| crystal | space group | method | average volume per atom [Å^3/atom] |
|---|---|---|---|
| tetragonal PbSi₆Sn | P4̄2m | PBE | 24.4 |